HSE06 on r2SCAN geometries run on InGaZnO₄ with an amorphous structure, Ga atom (bonded to 4 O; 2.50 Å from the defect) at interstitial H (charge -1; as H on metal; nearest metals Ga at 1.5 Å, Zn at 2.3 Å, Ga at 2.5 Å, Ga at 2.9 Å and Zn at 3.0 Å) (remark: such values missed their lab check; a learned potential made the glass; the structure isn't a minimum in HSE06; usually not the lowest form at this charge) finished: nuclear quadrupole coupling constant C_Q of ⁷¹Ga = -24.3 MHz